crystal, symmetry, case, method, result
MoSi3Ta4, Cmmm, at p = 2 GPa, PBEsol+DMFT, maximum dynamically screened moment of a d shell in the paramagnetic state 0.080 μB; largest unscreened (instantaneous) d-shell local moment 1.669 μB; quasiparticle mass enhancement 1/Z 1.018
CrMn2O6Zn, R3, +1.5% biaxial strain parallel to (0001), PBEsol+DMFT, maximum dynamically screened moment of a d shell in the paramagnetic state 3.781 μB; largest unscreened (instantaneous) d-shell local moment 3.886 μB
Ge2NiVZr2, P-4m2, -, PBEsol+DMFT, maximum dynamically screened moment of a d shell in the paramagnetic state 0.847 μB; largest unscreened (instantaneous) d-shell local moment 2.068 μB; quasiparticle mass enhancement 1/Z 1.513
PdPtSb4, Imma, -, PBEsol+DMFT, maximum dynamically screened moment of a d shell in the paramagnetic state 0.018 μB; largest unscreened (instantaneous) d-shell local moment 0.730 μB; quasiparticle mass enhancement 1/Z 1.005
Fe2Ni3Pd2, C2/m, -, PBEsol+DMFT, maximum dynamically screened moment of a d shell in the paramagnetic state 2.593 μB; largest unscreened (instantaneous) d-shell local moment 2.797 μB
CV2, Pbcn, -, PBEsol+DMFT, maximum dynamically screened moment of a d shell in the paramagnetic state 0.109 μB; largest unscreened (instantaneous) d-shell local moment 1.794 μB; quasiparticle mass enhancement 1/Z 1.222
Mg3Rh4Ti, P4/mmm, +1.2% strain applied along the [001] axis, PBEsol+DMFT, maximum dynamically screened moment of a d shell in the paramagnetic state 0.083 μB; largest unscreened (instantaneous) d-shell local moment 1.542 μB; quasiparticle mass enhancement 1/Z 1.112
Te4Ti3, R-3, -, PBEsol+DMFT, maximum dynamically screened moment of a d shell in the paramagnetic state 0.295 μB; largest unscreened (instantaneous) d-shell local moment 1.625 μB; quasiparticle mass enhancement 1/Z 1.284
Co3Cu2Ni, P4mm, -, PBEsol+DMFT, maximum dynamically screened moment of a d shell in the paramagnetic state 1.054 μB; largest unscreened (instantaneous) d-shell local moment 1.652 μB; quasiparticle mass enhancement 1/Z 2.439
MoP2V, P63/mmc, -, PBEsol+DMFT, maximum dynamically screened moment of a d shell in the paramagnetic state 0.258 μB; largest unscreened (instantaneous) d-shell local moment 1.869 μB; quasiparticle mass enhancement 1/Z 1.243
CoPbS2, P4/nmm, -, PBEsol+DMFT, maximum dynamically screened moment of a d shell in the paramagnetic state 1.075 μB; largest unscreened (instantaneous) d-shell local moment 1.654 μB; quasiparticle mass enhancement 1/Z 3.396
Co3GaMn2, Cmmm, -, PBEsol+DMFT, maximum dynamically screened moment of a d shell in the paramagnetic state 3.190 μB; largest unscreened (instantaneous) d-shell local moment 3.426 μB
CoIrNb2Ni8, P-4m2, -1.6% strain applied along the [100] axis, PBEsol+DMFT, maximum dynamically screened moment of a d shell in the paramagnetic state 1.288 μB; largest unscreened (instantaneous) d-shell local moment 1.742 μB; quasiparticle mass enhancement 1/Z 2.553
Ga6MnZn6, C2/m, -, PBEsol+DMFT, maximum dynamically screened moment of a d shell in the paramagnetic state 2.406 μB; largest unscreened (instantaneous) d-shell local moment 2.861 μB
diiron carbide, I4/mcm, at p = 4 GPa, PBEsol+DMFT, maximum dynamically screened moment of a d shell in the paramagnetic state 0.755 μB; largest unscreened (instantaneous) d-shell local moment 1.903 μB; quasiparticle mass enhancement 1/Z 2.067
manganese pyrophosphate, C2/m, at the lattice parameters of Co2P2O7, PBEsol+DMFT, maximum dynamically screened moment of a d shell in the paramagnetic state 4.851 μB; largest unscreened (instantaneous) d-shell local moment 4.866 μB
AsO2Ti3, P-3m1, at the lattice parameters of Ti3PO2, PBEsol+DMFT, maximum dynamically screened moment of a d shell in the paramagnetic state 0.250 μB; largest unscreened (instantaneous) d-shell local moment 1.588 μB; quasiparticle mass enhancement 1/Z 1.338
Fe2Se4Sr, I4/m, -, PBEsol+DMFT, maximum dynamically screened moment of a d shell in the paramagnetic state 1.013 μB; largest unscreened (instantaneous) d-shell local moment 2.066 μB; quasiparticle mass enhancement 1/Z 2.185
Hf2Fe7, C2/m, +2.25% shear strain between [100] and [010], PBEsol+DMFT, maximum dynamically screened moment of a d shell in the paramagnetic state 1.509 μB; largest unscreened (instantaneous) d-shell local moment 2.249 μB; quasiparticle mass enhancement 1/Z 2.935
Co2Ge3Ni, P4/mmm, -, PBEsol+DMFT, maximum dynamically screened moment of a d shell in the paramagnetic state 0.313 μB; largest unscreened (instantaneous) d-shell local moment 1.373 μB; quasiparticle mass enhancement 1/Z 1.470
C2MnSc2, C2/m, -, PBEsol+DMFT, maximum dynamically screened moment of a d shell in the paramagnetic state 0.327 μB; largest unscreened (instantaneous) d-shell local moment 1.891 μB; quasiparticle mass enhancement 1/Z 1.231
La2LiMgRu2Si4, C222, -, PBEsol+DMFT, maximum dynamically screened moment of a d shell in the paramagnetic state 0.178 μB; largest unscreened (instantaneous) d-shell local moment 1.478 μB; quasiparticle mass enhancement 1/Z 1.108
ordered TiBr2.5I0.5, Amm2, -, PBEsol+DMFT, maximum dynamically screened moment of a d shell in the paramagnetic state 0.598 μB; largest unscreened (instantaneous) d-shell local moment 1.482 μB; quasiparticle mass enhancement 1/Z 1.697
CsMnCl3, Pm-3m, -1.5% biaxial strain in the (001) plane, PBEsol+DMFT, maximum dynamically screened moment of a d shell in the paramagnetic state 4.837 μB; largest unscreened (instantaneous) d-shell local moment 4.853 μB